First-principles data

GGA-PBEsol run on KNaSn in P63/mmc finished: volume = 31 A^3/atom
crystal optics for second-harmonic generation (r²SCAN+rVV10's bands, shifted to HSE06's gap) run on AlZnSbTe in Cc, wavelength: 2090 finished: walk-off angle ρ for the best phase-matched direction at 2090 nm = 0.7 °, birefringence at a wavelength of 2090 nm = 0.092, shortest phase-matching SHG output wavelength = 970 nm
GGA-PBEsol run on Ga2CuTi in P4/mmm finished: phonon-limited resistivity along the most conductive direction at 300 K = 9.71 μΩ cm, ratio of the resistivity along the least conductive direction to that along the most conductive = 1.49, Ziman resistivity ρe-ph at T = 77 K = 1.69 μΩ cm, temperature coefficient of the phonon-limited resistivity at 300 K = 0.37 % per K, Drude scattering time τ at 300 K = 18.0 fs, DFT-PBEsol intraband plasma frequency = 4.67 eV
r²SCAN with spin-orbit coupling run on TlIn3I2Br2 in Pmm2 finished: valence-band-edge valley splitting calculated with r²SCAN = 0.000 meV
a calculation of effective masses (r²SCAN on HSE06's structure, without spin-orbit coupling) run on Hf2KN3 in I4/mmm finished: average hole effective mass (r2SCAN) = 0.60 m_0, m*_DOS,e = 0.71 m_0, m*e along the lightest axis = 0.23 m_0, largest principal value of the conduction-band effective mass tensor = 9.47 m_0, energy separation to the next conduction band at the CBM = 1.70 eV, hole density-of-states effective mass = 1.24 m_0
GGA-PBEsol run on Ni2CaSi in P63/mmc finished: intrinsic resistivity at 300 K = 11 μΩ cm
r²SCAN run on Al2Zn in P-3m1 finished: formation energy = 0.0 eV/atom
r²SCAN run on SmTeBr in Pnma finished: volume = 29 A^3/atom
r²SCAN+D4 run on Hg2AsCl in P2/m finished: formation energy = -0.4 eV/atom
r²SCAN run on CaRh2B2 in Fddd finished: spin polarization of the current (negative for minority spin) = 0.0 %, minimum directional plasma frequency = 1.81 eV, largest principal plasma frequency = 2.61 eV, ρλ = 41.9 10⁻¹⁶ Ω m², ρ × λ (best axis) = 33.2 10⁻¹⁶ Ω m², resistivity scaling figure of merit ρ0 × λ (worst axis) = 67.3 10⁻¹⁶ Ω m²
r²SCAN run on LuPrO3 in Pnma finished: ε∞ = 4.32, lowest zone-centre optical mode frequency = 69 cm-1, highest zone-centre phonon wavenumber with the longitudinal-optical (LO) correction = 639 cm-1, mean polar phonon frequency = 143 cm-1
linear response in r²SCAN run on Os3TcZr4 in Im-3m finished: electron-phonon coupling constant λ (r2SCAN) = 0.10